Calculated properties

At the LC-ωPBE-D3(BJ)/SMD//B3LYP-D4 with no outer waters and a literature proton hydration energy level, the aqueous reduction [Cu(H₃SiO₄)₂(H₂O)₄] + e⁻ → [Cu(H₃SiO₄)₂]⁻ + 4 H₂O (ligand, in any protonation state: silicate) (remark: the same calculation in ωB97M-V/SMD missed its lab check; the method's mean absolute error on like measurements is 0.44 V) shows a standard-state reduction potential referenced to SHE of 0.80 V.

At the HSE level, the (Oᵢ + Zr_Hf) complex in monoclinic hafnium(IV) oxide (P2₁/c, No. 14) (charge -1, spin 1/2, about C1 symmetry, nucleus: Zr with 8 O at 2.06 to 2.38 Å, part of the defect, 2.35 Å from the atom with the most spin) (remark: this charge is never the stable one; the isotropic part is numerically unsure by about 3 MHz; the isotropic part lacks core polarization) shows a ⁹¹Zr Fermi contact term A_iso of 4.16 MHz.

At the HSE06 on r2SCAN+rVV10 geometries level, Y/Mo-codoped Hf₀.₅Zr₀.₅O₂ in the antipolar Pbca phase, 12.5 cation% Y and 6.25 cation% Mo (fully relaxed, single Hf₁₃Zr₁₃Y₄Mo₂O₆₄ SQS) (remark: not checked against measurements) shows a highest occupied level relative to that of the polar Pca2_1 phase, aligned at the anions of -0.07 eV and a CBM relative to the polar Pca21 phase's CBM, anion-aligned of -0.08 eV.

At the r2SCAN+rVV10 level, a surface N atom (bonded to 4 Ta, and to Si of the adsorbate; 0.2 Å above the adsorbate-free surface's top heavy atom) beside intact adsorbed SiH(NMe2)3 on distorted, bare (100) slab of cubic TaN (at a coverage of 0.65/nm²) (remark: the thin slab distorts; the surface is metastable, as it has a lower form) shows a minimum bond distance r_min(N–Ta) of 2.14 Å, a maximum bond distance r_max(N–Ta) of 2.35 Å and a N–Si bond length to the adsorbate of 1.79 Å.

According to CCSD(T)//ωB97X-D3(BJ), the gas-phase dissociative ionization e⁻ + BMe3(thf) → BMe3⁺ + THF + 2 e⁻ (thf: tetrahydrofuran) (remark: not checked against measurements) has a thermochemical onset at 0 K of 10.31 eV.

At the optB88-vdW//rev-vdW-DF2 level, decomposition of adsorbed Al(N(CH₃)₂)3 to Al(N(CH₃)₂)2* + N(CH₃)₂* on the Al-terminated NiAl(100) slab (remark: the same calculation in rev-vdW-DF2 missed its lab check) shows an activation barrier relative to the adsorbed reactant of 0.66 eV and an apparent activation energy relative to the gas-phase reactant of -2.86 eV.

At the dielectric-dependent r2SCAN hybrid on r2SCAN geometries level, O on P's site at the P core of the 30° Shockley partial in GaP (F-43m) (Burgers vector 1/6⟨112⟩, line along ⟨110⟩, glide plane (111), core structure: glide set, with its core atoms paired along the line, one defect per 15.4 Å of line) (remark: the same calculation in r2SCAN missed its lab check in Si; includes the potential of a charged line, which depends on the cell) shows a dislocation binding energy with the Fermi level at the middle of the band gap, positive if attractive, defect charge +1 in the bulk and -1 at the dislocation core of 2.15 eV.

At the r2SCAN+rVV10 level, the band of the Si-O stretch of OH bonded to Si (mixed with the bend of OH bonded to Si; the lower in wavenumber of 2 such; one mode per cell) at the reacting site before the step O-HfCl2(OH)* + H2O → O-HfCl(OH)2* + HCl (earlier: HfCl4 binds at O-H and loses Cl as HCl, then H2O replaces the grafted group's Cl with OH, releasing HCl) on α-cristobalite SiO2(101) with 4.9 single silanols per nm² (1.6 nm² cell) (remark: such values missed their lab check in r2SCAN+rVV10) shows a ν̃_harm of 922 cm⁻¹.